Calculated properties

PBEsol predicts that tetragonal TlK₄CuO₂S (P4/mmm) has a bulk modulus B of 29 GPa.
PBEsol predicts that Sc2IrPd (P4/mmm) has a bulk modulus B of 148 GPa.
PBEsol gives cubic MgVFe₄ (F4̄3m) (remark: doubtful) a bulk modulus B of 162 GPa.
PET-OMAD-S (machine-learned potential) gives Ga2Al3P2Sb3 (R3m) a bulk modulus B of 60 GPa.
PBEsol gives monoclinic CdBe₃S₂Te₂ (Pm) a bulk modulus B of 65 GPa.
PET-OMAD-S (machine-learned potential) predicts that hexagonal CdCu₆In (P6̄m2) has a bulk modulus B of 125 GPa.
PET-OMAD-S (machine-learned potential) gives rhombohedral V₃W₂ (R3̄m) a bulk modulus B of 215 GPa.
PET-MAD-S 1.6 (machine-learned potential) gives monoclinic BaHOAt (C2/m) a bulk modulus B of 14 GPa.
rVV10 gives orthorhombic GeSSe (Pmn2₁) a bulk modulus B of 39 GPa.
PBEsol predicts that orthorhombic Ga₂Al₃N₃As₂ (Imm2) has a bulk modulus B of 121 GPa.
PET-MAD-S 1.6 (machine-learned potential) predicts that Ti3Ru4Ir (R-3m) has a bulk modulus B of 198 GPa.
PBEsol predicts that MgSc3Cu2 (P4/mmm) has a bulk modulus B of 71 GPa.
PBEsol gives hexagonal Ta₂Mo₃N₅ (P6̄m2) a bulk modulus B of 367 GPa.
PBEsol predicts that cubic MgLaCuGa (F4̄3m) has a bulk modulus B of 65 GPa.
PBEsol gives triclinic Zn₃InAlSe₃S₃ (P1) a bulk modulus B of 45 GPa.
PBEsol gives rhombohedral BaPtAl₂ (R3̄m) a bulk modulus B of 62 GPa.